{"compound": "gaseous MnCp(CO)(PH3)", "system": "name: carbonyl(cyclopentadienyl)(phosphine)manganese", "method": "r2SCAN-D4//ωB97X-D3(BJ)", "remark": "a ground state's spin is unsure", "electronic energy of the quintet relative to the triplet [eV]": 0.81}